DFT results

Crystal, Case, Theory, Remark, Isotropic ⁴⁷Ti hyperfine coupling a [MHz]
rutile TiO2, "H–H complex (H_i–H_i), charge +1, spin 1/2, about C1 symmetry, nucleus: Ti with 6 O at 1.87 to 2.03 Å, 2.87 Å from the atom with the most spin", DD-PBE0 on HSE06 geometries, "hardly checked against measurements for such a metal; this charge is never the stable one; much of the isotropic part may be the PAW potential's error; the orbital term is left out, and may be large", 3.48